[r2SCAN] hafnium zirconium oxide HfZrO4 [P-1], Ge_{Zr}, an ordered alloy: germanium Bader net charge at a total defect charge of +2 = 2.53 e, germanium Bader net charge at a total defect charge of 0 = 2.48 e, germanium Bader net charge at a total defect charge of -2 = 1.41 e
[PBE0-D3(BJ)//ωB97X-D3(BJ)] gaseous SnMe3(NHMe), name: trimethyl(methylamido)tin (remark: not checked against measurements): vertical IP = 7.92 eV, adiabatic ionization potential = 7.28 eV
[ωB97M-V/C-PCM//B3LYP-D4] HF2⁻-mediated Si–N bond breaking in the Si(NH2)2F-NHSiH3 cluster model of silicon nitride in water, 3 further explicit waters, etchant at 1 mol/L, associative path (remark: this method missed its lab check; probably overstates the barrier, as another protonated group would leave first; another path, with a much lower barrier, may be taken instead; ωB97M-V's Si-N barriers are far below those from measured etch rates): effective activation Gibbs energy at 25 °C (maximum rise above the lowest preceding minimum, reactants included) = 53.1 kJ/mol, log10 k (Eyring, per bond, k in s⁻¹, 25 °C, 1 M etchant) = 3.5
[ωB97M-V//ωB97X-D3(BJ)] gas-phase dissociative ionization e⁻ + CoCp(C2H4) → CoCp⁺ + C2H4 + 2 e⁻ (remark: not checked against measurements): thermodynamic threshold energy at 0 K = 8.43 eV
[r²SCAN with half a core hole] amorphous In2O3, O atom (neighbours In at 2.04 Å (which has 5 O), In at 2.06 Å (6 O), In at 2.09 Å (5 O)), defect-free, quenched sample 2, 1 eV broadening, energy scale calibrated to ZnO's measured peak (remark: such values missed their lab check; a learned potential made the glass): O K-edge absorption onset at a cross section of 0.25 Mb = 531.30 eV, O K-edge XAS intensity-weighted average energy (IWAE, 528–548 eV) = 538.46 eV, O K-edge NEXAFS peak position (1st of 2) = 533.8 eV, O K-edge photoabsorption peak location (no. 2 of 2) = 537.7 eV
[binary-encounter-Bethe (BEB) theory on Hartree-Fock orbitals with an ωB97M-V threshold] gaseous SiH3(OPh), name: (phenoxy)silane (remark: not checked against measurements): total electron-impact ionization cross section Q_ion(10 eV) = 0.369 Å², total electron-impact ionization cross section Q_ion(12 eV) = 1.08 Å², total electron-impact ionization cross section Q_ion(15 eV) = 2.57 Å², total electron-impact ionization cross section Q_ion(20 eV) = 6.02 Å², total electron-impact ionization cross section Q_ion(30 eV) = 11.5 Å², total electron-impact ionization cross section Q_ion(50 eV) = 16.2 Å²
[r²SCAN+rVV10] a free-standing (101) film of 6 cation layers cut from rutile (P42/mnm) TiO2, 2×1 cell, with 2 HCl taken up on each face per 50 Å² cell (remark: the same calculation in HSE06 missed its lab check; sensitive to the arrangement of H; the k-mesh can miss a band edge): bulk-referenced ionization potential (average of the two surfaces) = 8.02 eV
[PBE0-D3(BJ) on r²SCAN+rVV10 geometries] bridged organosilica glass (SiCOH) with 25% CH2 and 75% O bridges (simulated as Si32C16O48H32), reaction Si-C + H2 → Si-H + H-C of one molecule with one Si-C bond, at one 1.86 Å bond picked as typical, with the attacked Si bonded to 2 O and 2 C, and the leaving C to 2 H and 2 Si at angles of 107°, 110° and 115° to the bond (remark: barely checked against measurements; the glass is a bond-switching model; other bonds change too; probably about 0.2 eV too low, to judge by coupled cluster on molecules): E(TS) − E(free molecule) − E(empty glass) = 2.92 eV, energy barrier relative to the most stable pre-reaction complex at the bond = 3.00 eV
[r²SCAN molecular dynamics] gallium arsenide GaAs [F-43m], As primary knock-on atom (PKA), bonded to 4 Ga, 144-atom cell at 0 K, kicked about 3° off [-1-1-1], 3° from pointing at a bonded neighbour, on a line that passes 0.1 Å from the Ga atom 2.5 Å ahead, one trajectory after a recoil of 10.9 eV: ΔE_pot at 7.31 fs (relative to the pristine crystal) = 1.18 eV, ΔE_pot at 9.56 fs (relative to the pristine crystal) = 2.15 eV, ΔE_pot at 11.94 fs (relative to the pristine crystal) = 3.50 eV, ΔE_pot at 17.64 fs (relative to the pristine crystal) = 6.42 eV, ΔE_pot at 27.71 fs (relative to the pristine crystal) = 3.87 eV, ΔE_pot at 40.23 fs (relative to the pristine crystal) = 2.65 eV
[rev-vdW-DF2] ScBr3(ads) on the mixed Sc–Si termination of ScSi(010) (unit cell edges c < a < b) (remark: the program warned about an electronic state): smallest bond length between Sc of the adsorbate and Si of the surface = 2.62 Å, shortest Sc-Sc bond length at the adsorbate/surface interface = 3.25 Å, smallest bond length between Br of the adsorbate and Sc of the surface = 2.72 Å, scandium–bromine bond length in the adsorbate = 2.59 Å
[r²SCAN+rVV10] polar orthorhombic (Pca21) Hf0.5Zr0.5O2 with Ti on 6.25% of the cation sites, clamped to the polar phase's (001) plane at -1% biaxial strain, in its own lowest orientation, one quasi-random Hf15Zr15Ti2O64 cell: volume per cation = 32.75 Å³, average biaxial film stress σf (compressive negative) = -4.7 GPa
[transition-state theory on HSE06-D3(BJ)//r²SCAN+rVV10] Cu2O(100) with 5.6 bridging OH/nm² (model of native copper oxide), reaction Ru(tmm)(CO)3 → Ru(tmm)(CO)2* + CO (Ru(tmm)(CO)3 = tricarbonyl(trimethylenemethane)ruthenium) at a full inhibitor layer of (dimethylamino)trimethylsilane (bound by SiMe3(NMe2) + H* → SiC3H9* + C2H7N; 2.8 per nm²), less one molecule per cell,, 1.43 nm² cell, gas at 10 Pa (remark: not checked against measurements; with estimated vibrations): log10 of net reaction events per site per second at 150 °C, disregarding competing reactions = -20.0, log10 of net reaction events per site per second at 250 °C, disregarding competing reactions = -16.5, log10 of net reaction events per site per second at 350 °C, disregarding competing reactions = -14.1
[r²SCAN-D4//ωB97X-D3(BJ)] the gas-phase dissociative ionization e⁻ + IrCp(CNMe) → IrCp + CNMe⁺ + 2 e⁻, CNMe: methyl isocyanide (remark: not checked against measurements; a ground state's spin is unsure): thermodynamic threshold energy at 0 K = 14.30 eV
[rev-vdW-DF2//PBE0-D3(BJ)] gas-phase reaction cyclo[CH(CH2CH3)CH2CH2CH2CH2] → cyclo[C(CH2CH3)CH2CH2CH2CH] + H2 (remark: not checked against measurements): molar enthalpy of reaction at 298 K = 91.4 kJ/mol
[r2SCAN] interstitial H in a stack of orthorhombic Hf0.5Zr0.5O2 between W(001) electrodes, 1.4 Å from the electrode's outer plane at interface 1, 7.5×10¹³ per cm² (remark: one site in one model; not checked against measurements): formation energy with the electron reservoir at the electrode Fermi level and H2 molecules as the atomic reservoir = -0.73 eV
[optB88-vdW//rev-vdW-DF2] Ti(CH3CH(CH3)O)4(NH) adsorbed on N/Ti-terminated TiN(100) (remark: the same calculation in rev-vdW-DF2 missed its lab check): formation energy relative to Ti(s), CH4(g), H2O(g), NH3(g) and H2(g) = -0.69 eV
[r²SCAN+rVV10//rev-vdW-DF2] Mo(acac)3(ad) + O(ad) → Mo(CH3C(O)CC(CH3)O)(acac)2(ad) + OH(ad) at the molybdenum (110) surface, acac: acetylacetonate (remark: the same calculation in rev-vdW-DF2 missed its lab check; the barrier may be too low, as DFT didn't follow the whole path): reaction barrier referenced to the separately adsorbed reactants = 1.79 eV
[ωB97M-V/SMD//B3LYP-D4] second transition state in the aqueous cleavage of the Si-O bond of Si(OH)-O at a corner of the prism Si6O9, on the edge between its two triangles, whose other corners bear H (a cluster model of SiO2) by F⁻, 3 further explicit waters, etchant at 1 mol/L, associative path; at this point: Si-O breaks: Wiberg bond order (WBO) of the silicon–oxygen bond to the leaving group = 0.19, q_IAO(central Si) = 1.94 e, net atomic charge of the leaving O from IAO population analysis = -1.03 e
[ωB97X-D3(BJ)] gaseous W(CO)4(SMe2)⁻, doublet, anion of: tetracarbonyl(dimethyl sulfide)tungsten: Hirshfeld atomic charge of W = -0.08 e, minimum Hirshfeld fragment charge of one carbonyl ligand = -0.30 e, max. signed Hirshfeld charge on one CO ligand = -0.23 e, Hirshfeld charge on the dimethyl sulfide ligand = 0.14 e, Hirshfeld spin density on W = 0.38, lowest net spin Nα − Nβ on one CO ligand (Hirshfeld partitioning) = -0.06
[B3LYP-D4/C-PCM] second intermediate in the aqueous cleavage of the Ga-O bond of Ga(OH)2(H2O)-OGa(OH)2(H2O) (a cluster model of Ga2O3) by HO2⁻ (keeping its O-O bond), 3 further explicit waters, etchant at 1 mol/L, a path on which the metal first binds the new group; at this point: with the bond whole and a new group other than water on the metal: distance between the central Ga and the leaving O = 1.830 Å
[r2SCAN] Al at the coincidence-site-lattice (CSL) interface of Cu(111) and trigonal Ta2N(0001) with Ta termination, one solute atom per 0.72 nm², matched at 13:9 surface cells, rotated by 13.9°, Ta2N strained by -1.2% and -1.2% (remark: this method missed its lab check; an idealized interface, with no sites tried inside the Ta2N; the conductor would break within itself first): effect of solute on work of separation, per solute atom, Rice-Wang (positive = cohesion-enhancing, negative = embrittling), Cu-side fracture surface carrying the solute = -0.05 eV, change in the Griffith work of interfacial separation due to the solute (solute on the Cu fracture surface) = -0.01 J/m2
[LC-ωPBE-D3(BJ)/SMD//B3LYP-D4] reaction of the GaN model cluster Ga(OH)2(H2O)-NHGa(OH)2(H2O) with two molecules of HF in water that breaks the Ga–N bond, 3 further explicit waters, etchant at 1 mol/L, its parts already together, a path on which the metal first binds the new group (remark: this method missed its lab check; rough, as its top isn't a saddle; the metal has fewer neighbors than in many solids, so may react far more easily than its film; the metal may hold too few waters; ωB97M-V's barriers on metals are below measured ones; forms with a further bridge, which can be much lower, were left out): effective activation Gibbs energy at 25 °C (maximum rise above the lowest preceding minimum, reactants included) = 64.7 kJ/mol, lg(k/s⁻¹) per bond from Eyring theory at 25 °C and c(preassociated etchant) = 1 mol/L = 1.5
[RPBE//rev-vdW-DF2] reaction 2 RuCl4(g) + 17/3 SiH3N(CH3)2(g) → Ru2Si3(s) + 8/3 SiHCl3(g) + 17/3 CH3NCH2(g) + 10 H2(g) (remark: this method missed its lab check, putting depositions too far uphill): electronic reaction energy ΔEr = -5.41 eV, Gibbs reaction energy at 200 °C, all gases at 1 bar each = -12.58 eV, Gibbs reaction energy at 300 °C, all gases at 1 bar each = -13.81 eV, Gibbs reaction energy at 400 °C, all gases at 1 bar each = -15.07 eV
[r²SCAN+rVV10] silanol-terminated SiO2 (α-cristobalite, (101) face) with 4.9 single ≡Si–OH sites per nm², C atom (in C8H21HfN2O; bonded to 3 H and C; one of 4 alike) of the adsorbed product of the step O-Hf(NEt2)3* + H2O → O-Hf(NEt2)2(OH)* + HNEt2 (earlier: Hf(NEt2)4 binds at O-H and loses NEt2 as HNEt2), coverage 0.61 per nm² (remark: the product may have lower forms): d(C–H) = 1.09 Å, r(C-C) = 1.53 Å, height along the surface normal, measured from the adsorbate-free slab's topmost heavy atom = 5.0 Å
[PBE0-D3(BJ) on r²SCAN+rVV10 geometries] BSG (Si30B8O72, B:Si = 4:15), one Ar atom, at one cell's lowest site, centred 3.02 Å from the nearest atom of the undisturbed glass, closest contact Ar to O 3.20 Å (remark: not checked against measurements; the glass is a bond-switching model): incorporation energy E_inc (free-gas reference, negative means bound) = -0.20 eV
[r2SCAN] amorphous InGaZnO4 (cooled at 3 K/ps), O atom (bonded to 4 In; 3.82 Å from the defect) at interstitial H (charge +1; as a hydroxyl; nearest metals Ga at 2.3 Å, Ga at 2.6 Å, In at 2.8 Å, In at 3.1 Å and In at 3.1 Å) (remark: such values missed their lab check; a learned potential made the glass): ¹⁷O QCC (C_Q) = 2.99 MHz, quadrupolar asymmetry = 0.36
[r2SCAN] the (332)[1-10] symmetric tilt grain boundary in β-Sn (remark: r2SCAN puts another bulk phase lower): minimum Sn-Sn distance = 2.92 Å
[optB88-vdW//rev-vdW-DF2] CH2C(C)C(C)CH2 adsorbed on Ru(0001) precovered with 3.9 O per nm², 1.02 nm² cell (remark: the same calculation in rev-vdW-DF2 missed its lab check on clean surfaces; the layer rearranges into a higher form than its reference, and a lower one may exist): energy of formation from CH4(g) and H2(g) = 6.40 eV, shift in adsorption energy vs. the clean surface (positive if weaker) = 0.90 eV
[r2SCAN] amorphous In-Ga-Zn-O (In:Ga:Zn = 4:1:1), Ga atom (bonded to 5 O; 3.62 Å from the defect) at interstitial H (charge -1; as a hydroxyl; nearest metals In at 2.6 Å, In at 2.6 Å, Zn at 2.7 Å, In at 2.8 Å and In at 2.8 Å) (remark: such values missed their lab check; a learned potential made the glass; metals trap two of the electrons, and in HSE06 such forms are almost never as stable as charge +1): ⁷¹Ga quadrupolar coupling constant C_Q = -13.7 MHz, quadrupolar asymmetry = 0.43
[PBE0-D3(BJ)//ωB97X-D3(BJ)] gas-phase dissociation BCl2(dmp) → BCl2 + dmp, dmp: 3-dimethylaminopropyl (remark: not checked against measurements): bond dissociation energy at 0 K = 5.24 eV
[rev-vdW-DF2] F substituting for one Ti atom at a depth of 5.1 Å in Si/Ti-terminated TiSi(210), axes b < c < a, F relaxes off the site (remark: this method missed its lab check on pure metals): substitution energy ΔE_sub (F source: HF gas minus 0.5 H2, Ti sink: solid Ti) = 3.86 eV
[ωB97X-D3(BJ)] gaseous SiMe3(NEtMe)⁺, doublet, cation of: (ethylmethylamino)trimethylsilane: Si–C interatomic distance (central atom to ligand) = 1.848 Å, distance between the silicon and nitrogen atoms = 1.863 Å, C–Si–C angle = 114 °, minimum bond angle θ(C–Si–N) = 103 °, widest C–Si–N angle = 106 °